DFT results

Ba5Sr2 in R-3m, #166, (11-20)-oriented surface, 3.4 Å thick layer by r2SCAN+D4 => density of states within about 0.2 eV of the Fermi level 2.546 states/eV per atom
Ti5ZnSb2 in I4/mcm, #140, (101)-oriented surface, 11.4 Å thick layer by r2SCAN+SOC => density of states within about 0.2 eV of the Fermi level 0.939 states/eV per atom
CaNiSi2 in Cmcm, #63, (001)-oriented surface, 3.9 Å thick layer by HSE06 => density of states within about 0.2 eV of the Fermi level 0.452 states/eV per atom
Pt4Pd5Zn4 in I4/m, #87, (110)-oriented surface, 13.7 Å thick layer by r²SCAN => density of states within about 0.2 eV of the Fermi level 0.557 states/eV per atom
Fe8Ga in I4/mmm, #139 by r²SCAN => density of states within about 0.2 eV of the Fermi level 0.552 states/eV per atom, spin polarisation near the Fermi level -45.47 %, largest spin moment on one atom 2.764 μB
YAlSi, (110) thin film, film thickness ~7 Å, plane indexed on the ordered lattice, In replacing the outermost Al atoms by SOGGA => density of states within about 0.2 eV of the Fermi level 0.463 states/eV per atom
CaZrIr2Al in I-4m2, #119, (100)-oriented surface, 6.3 Å thick layer by HSE06 (remark: doubtful) => density of states within about 0.2 eV of the Fermi level 0.398 states/eV per atom
NiAl5 in P4/mmm, #123, (110)-oriented surface, 3.9 Å thick layer by HLE17 (remark: doubtful) => density of states within about 0.2 eV of the Fermi level 0.385 states/eV per atom
SrZrPd2 in P4/mmm, (110) surface, 9.6 Å film by HSE06 => density of states within about 0.2 eV of the Fermi level 0.550 states/eV per atom
Zr2Ti2C3 in C2/m, #12, (010)-oriented surface, 4.8 Å thick layer by GGA-PBEsol => density of states within about 0.2 eV of the Fermi level 0.644 states/eV per atom
Sc4BBrCl4 in C2/m, (010) surface, 5.3 Å film by HSE06 => density of states within about 0.2 eV of the Fermi level 0.308 states/eV per atom
Au2SnBi in Pmmn, #59, (001)-oriented surface, 7.8 Å thick layer by HSE06 => density of states within about 0.2 eV of the Fermi level 0.286 states/eV per atom
Sc3Pt2Ag3 in P-62m, #189, (10-10)-oriented surface, 6.3 Å thick layer by GGA-PBEsol (remark: doubtful) => density of states within about 0.2 eV of the Fermi level 0.771 states/eV per atom
BaScAu in P4/nmm, #129, (100)-oriented surface, 14.5 Å thick layer by HSE12s+SOC => density of states within about 0.2 eV of the Fermi level 0.917 states/eV per atom
Zr2RhNi6 in C2/m, #12, (001)-oriented surface, 12.0 Å thick layer by BEEF-vdW => density of states within about 0.2 eV of the Fermi level 1.218 states/eV per atom
Ni4Cu3Zn in I4/mmm, #139, (100)-oriented surface, 7.9 Å thick layer by HISS (remark: doubtful) => density of states within about 0.2 eV of the Fermi level 0.319 states/eV per atom
MoPtPd, (110) thin film, film thickness ~11 Å, plane indexed on the ordered lattice by HSE06 => density of states within about 0.2 eV of the Fermi level 0.594 states/eV per atom
AgInBi in Immm, (001) surface, 11.7 Å film by GGA-PBEsol (remark: doubtful) => density of states within about 0.2 eV of the Fermi level 0.581 states/eV per atom
HfZr2NbN4 in R3m, #160, (11-20)-oriented surface, 7.9 Å thick layer by GGA-PBEsol => density of states within about 0.2 eV of the Fermi level 0.484 states/eV per atom
HfTa5Mo4 in P4/mmm, #123, (101)-oriented surface, 12.6 Å thick layer by HISS => density of states within about 0.2 eV of the Fermi level 0.700 states/eV per atom
NbCu2, (110) thin film, thickness ≈ 10 Å, indexed as {100} in the underlying cubic cell by mBEEF => density of states within about 0.2 eV of the Fermi level 0.704 states/eV per atom
FePt5 in P4/mmm, (110) surface, 3.9 Å film by r²SCAN => density of states within about 0.2 eV of the Fermi level 1.027 states/eV per atom, spin polarisation near the Fermi level -18.27 %, largest spin moment on one atom 3.620 μB
Ti3In in Fm-3m, #225 by r²SCAN => density of states within about 0.2 eV of the Fermi level 0.845 states/eV per atom, mean Fermi velocity 2.597 10⁵ m/s, spin polarisation near the Fermi level -30.65 %, largest spin moment on one atom 1.387 μB
CaAuAgIn in F-43m, #216 by SG4 => density of states within about 0.2 eV of the Fermi level 0.394 states/eV per atom, mean Fermi velocity 8.811 10⁵ m/s, shear modulus (Hill average) 22.14 GPa, Young's modulus (Hill average) 60.26 GPa, elastic constant C11 88.35 GPa, elastic constant C12 64.31 GPa
UNCl in P4/nmm, #129, (100)-oriented surface, 11.4 Å thick layer by r²SCAN (remark: doubtful) => density of states within about 0.2 eV of the Fermi level 0.418 states/eV per atom, spin polarisation near the Fermi level 100 %
BaRuV2O8 in P-3m1, #164, (10-10)-oriented surface, 9.5 Å thick layer by r²SCAN => density of states within about 0.2 eV of the Fermi level 0.352 states/eV per atom, spin polarisation near the Fermi level 60.41 %, largest spin moment on one atom 0.649 μB
SrPd2Al in Pmmn, #59 by mBEEF => density of states within about 0.2 eV of the Fermi level 0.322 states/eV per atom
Ti3GaN in P4/mbm, (100) surface, 14.1 Å film by GGA-PBEsol => density of states within about 0.2 eV of the Fermi level 0.930 states/eV per atom
V3W5 in P4/mmm, #123, (110)-oriented surface, 10.9 Å thick layer by GAM => density of states within about 0.2 eV of the Fermi level 0.725 states/eV per atom
ErTiGe, (001) thin film, ~8 Å thick by GGA-PBEsol => density of states within about 0.2 eV of the Fermi level 3.111 states/eV per atom, spin polarisation near the Fermi level -68.59 %, largest spin moment on one atom 2.490 μB
TiTaNb2N4 in P4mm, #99, (110)-oriented surface, 6.5 Å thick layer by r²SCAN => density of states within about 0.2 eV of the Fermi level 0.345 states/eV per atom
B19 MoRh in Pmma, (001) surface, 9.6 Å film by optB88-vdW => density of states within about 0.2 eV of the Fermi level 1.057 states/eV per atom